Computed values

revPBE run on Sn3Ge3SeS2Te3 in Cm, (010) surface, 18.6 Å film (remark: doubtful: it includes the strain energy of another functional's geometry) finished: surface energy σ = 0.20 J/m2
PBEsol run on ZrTiGeSi3 in #5, (100) facet, 6.5-Å-thick slab finished: surface energy σ = 1.81 J/m2
PBEsol run on wurtzite MgTe, (11-20) facet, 9.1-Å-thick slab finished: surface energy σ = 0.33 J/m2
PBE run on C49 TiSi2 in Cmcm, (001) surface, 7.2 Å film finished: surface energy σ = 1.62 J/m2
TPSS run on In3GaAlAs5 (indium gallium aluminum arsenide) in #160, (11-20) facet, 4.2-Å-thick slab (remark: doubtful: it includes the strain energy of another functional's geometry) finished: surface energy σ = 0.38 J/m2
PBE run on W3GeSi5 in #42, (010) facet, 6.9-Å-thick slab finished: surface energy σ = 2.29 J/m2
r2SCAN run on RbScO2 (rubidium scandium oxide) in #194, (11-20) facet, 6.6-Å-thick slab (remark: doubtful: it includes the strain energy of another functional's geometry) finished: surface energy σ = 0.76 J/m2
LDA run on SnPbGe2 in R3m, (11-20) surface, 6.7 Å film finished: surface energy σ = 0.81 J/m2